Computed values

| Formula | System | Functional | Remark | Ge Bader charge (ground state) [e] | Ge Bader charge (core-hole state, incl. hole charge) [e] |
|---|---|---|---|---|---|
| bare Si₀.₅Ge₀.₅(100) in the p(2×2) buckled-dimer reconstruction | surface Ge atom (bonded to Si and 2 Ge, and to O of the adsorbate; 0.6 Å below the adsorbate-free surface's top heavy atom) beside intact adsorbed O3, adsorption density 0.82 nm⁻² | r2SCAN on r2SCAN+rVV10 geometries | one random arrangement of the alloy; at best metastable, as a reacted form is lower | 0.43 | 0.12 |